DFT results

HSE06 on r2SCAN geometries gives a Ga atom (with a share of the trapped electrons; neighbours O at 1.88, 1.91 and 1.93 Å; nearest metal In at 2.63 Å; 2.63 Å from the defect) at interstitial H (charge -1; as a hydroxyl; nearest metals Ga at 2.5 Å, Ga at 2.5 Å, Ga at 2.6 Å, Ga at 2.6 Å and Ga at 2.9 Å) in amorphous oxide of In and Ga in the atomic ratio 1:5 (remark: such values missed their lab check; a learned potential made the glass; metals trap two of the electrons, and in HSE06 such forms are almost never as stable as charge +1; includes a lasting rearrangement of the glass) a quadrupole coupling C_Q of ⁷¹Ga of -31.3 MHz and a field-gradient asymmetry η of 0.29.